Calculated properties

formula; space group; case; theory; remark; formation energy [eV/atom]
Au2 Pd4 Sn3; P-1; -; PBEsol; -; -0.34
Au1 Pd9 Sn2; P4/mmm; -; HSE06; -; -0.48
O4 Ta1 V1; Pmc2_1; -; r2SCAN; -; -2.83
Ba1 Sn1; R-3m; -; PBEsol; -; -0.35
Hf1 Pt1 Se2 Te2; P-3m1; -; rev-vdW-DF2; -; -0.58
Co1 Mn1 Pt2; I4/mmm; -; r2SCAN; "not the ground state; doubtful: it includes the strain energy of another functional's geometry"; -0.38
FeCo2Al3; I4/mmm; I4/mmm order with 56% unlike pairs; PBEsol; -; -0.55
Mg1 N2 Ti1; P3m1; -; r2SCAN+rVV10; doubtful: it includes the strain energy of another functional's geometry; -1.52
Cu2 Se2 Sr1; C2/c; -; PBEsol; -; -0.79
Ag5 Nb1; P4/mmm; -; HSE06; doubtful: it includes the strain energy of another functional's geometry; 0.15
Ca2 O6 Sc1 Ta1; P4/mmm; -; LDA; doubtful: it includes the strain energy of another functional's geometry; -3.41
Br6 Cd2 Sr1; C2/m; -; r2SCAN; -; -1.56
As2 B3 N1; P3m1; -; HSE06; doubtful: it includes the strain energy of another functional's geometry; 0.12
Ag4 Au1; Immm; -; r2SCAN; -; -0.04
Ba1 Cl1 Pb1; R-3m; -; r2SCAN; doubtful: it includes the strain energy of another functional's geometry; -1.75
In1 Se4 Zr2; P2/m; -; r2SCAN; -; -1.33
Mg3 S3 Sn2 Te2; R3m; -; PBEsol; -; -0.81
Li1 O6 Pb2 Ru1; R3; -; LDA; doubtful: it includes the strain energy of another functional's geometry; -1.52
Au4 In3 Y2; P-3m1; -; PET-OMat-S (machine-learned potential); -; -0.60
Nb6Au7; R-3m; -; HSE06; doubtful: it includes the strain energy of another functional's geometry; 0.16
S4 W1 Zn1; C2/c; -; rev-vdW-DF2; -; -0.49
Sb4 Te7 Zn1; P-3m1; -; r2SCAN+rVV10; -; -0.15
Br1 Cl1 F1 H3 Pb1; Pnma; -; PBEsol+D3(BJ); doubtful: it includes the strain energy of another functional's geometry; -0.22
ZnSiN2; R3m; -; PBEsol+D3(BJ); -; -0.64
Ag1 Cd1 S4 Sb1; I-4; -; PBEsol; -; -0.21
Ga1 Pt4 Y4; C2/m; -; PBEsol; -; -1.13
Al5 As3 Ga2 P4; R3m; -; TPSS; doubtful: it includes the strain energy of another functional's geometry; -0.52
Ca2 Ge1 N4 Si3 Sr2; Pm; -; HSE06; -; -0.66
Co1 Fe5 Ge1 Mn1; Pm; -; SevenNet-0 (machine-learned potential); -; -0.10
P1 Pb1 Rb1; P6_3mc; -; HSE06; -; -0.29
Rh3 W1; P6_3/mmc; -; r2SCAN; -; -0.28
C2 Cr2 Ta1; R-3m; -; RPA@r2SCAN; -; -0.25